{"compound": "Al/W(110) surface alloy with 0.25 ML Al in the top layer", "method": "RPBE", "remark": "the added element's arrangement is assumed", "electron work function [eV]": 4.56}
{"compound": "WSi2", "system": "(2 2 -1) facet, C11b structure, unreconstructed, vicinal to (110), third lowest-energy edge termination in PBEsol at midway chemical potentials, whose least coordinated atom is W with 5 neighbours, with 1 fewer Si atom per period than the crystal and its terraces would have", "method": "RPBE on rescaled PBEsol geometries", "remark": "not checked against measurements", "electron work function [eV]": 3.96}
{"compound": "AlCu", "space_group": "C2/m, monoclinic", "system": "(100) facet, outer planes as cut: Al/Al/Cu/Cu at depths of 0.0/0.3/1.2/1.3 Å, axes: 12.1 × 4.1 × 6.9 Å", "method": "RPBE//rev-vdW-DF2", "remark": "not checked against measurements", "electron work function [eV]": 3.95}
{"compound": "(111) surface of copper covered by one quarter of a monolayer of oxygen", "method": "r²SCAN+rVV10", "remark": "the added element's arrangement is assumed", "electron work function [eV]": 5.80}
{"compound": "VSi2", "space_group": "P6222, hexagonal", "system": "(10-11) facet, outer planes as cut: VSi/Si/Si2/Si at depths of 0.0/0.5/1.1/1.7 Å", "lab value": "VSi2 (P6222): work function 3.2 eV (298 K)", "method": "RPBE//rev-vdW-DF2", "remark": "not checked against measurements", "electron work function [eV]": 4.07}
{"compound": "PtSi", "space_group": "Pnma", "system": "(110) surface, outer planes as cut: Si/Si/Pt2/Si at depths of 0.0/0.4/1.0/1.5 Å, axes: 5.7 × 3.6 × 6.0 Å", "lab value": "PtSi (Pnma): work function 5.4 eV (300 K)", "method": "optB88-vdW//rev-vdW-DF2", "remark": "not checked against measurements", "electron work function [eV]": 4.89}
{"compound": "Ru", "space_group": "P63/mmc", "system": "(0001) surface", "lab value": "Ru (hcp, P63/mmc): work function 5.4 eV (single crystal, (0001) face)", "method": "RPBE//rev-vdW-DF2", "remark": "not checked against measurements", "electron work function [eV]": 4.82}
{"compound": "Al5W", "space_group": "P6322, hexagonal", "system": "(10-11) facet, outer planes as cut: Al/W/Al/W at depths of 0.0/0.3/0.6/0.9 Å", "method": "rev-vdW-DF2", "remark": "not checked against measurements", "electron work function [eV]": 4.45}